When Y2In (Pnma) is calculated with r2SCAN, the electronic DOS at the Fermi energy is 0.73 per eV per atom.
We ran r2SCAN on TiNiAuAl (F-43m) and found that its electronic DOS at the Fermi energy is 0.60 per eV per atom.
When La3ScIn12 (P4/mmm) is calculated with r2SCAN, the electronic DOS at the Fermi energy is 0.52 per eV per atom.
We ran r2SCAN on ordered Sr0.75Ca0.25Au (Im-3m) and found that its electronic DOS at the Fermi energy is 0.67 per eV per atom.
When Pd2Ag3 (P21/m) is calculated with r2SCAN, the electronic DOS at the Fermi energy is 0.40 per eV per atom.
When PaSiB (P-6m2) is calculated with r2SCAN, the electronic DOS at the Fermi energy is 0.43 per eV per atom.
When Sr2Zn6Si3 (P-62m) is calculated with r2SCAN, the electronic DOS at the Fermi energy is 0.19 per eV per atom.
When Pd2CuAl (I4/mmm) is calculated with r2SCAN, the electronic DOS at the Fermi energy is 0.23 per eV per atom.